Calculations on wolframite-type InO4V in No. 13 (+1.5% biaxial strain parallel to (100)) with DFT (PBEsol) yield an energy relative to the unstrained structure of 3.622 meV per atom and an avg. in-plane stress (+ = tension) of 3.505 GPa.
Calculations on NbRh5 in No. 65 (+2.4% biaxial (001) strain at constant perpendicular cell length) with PET-OMAD-S (machine-learned potential) yield an energy relative to the unstrained structure of 27.48 meV per atom and an avg. in-plane stress (+ = tension) of 12.12 GPa.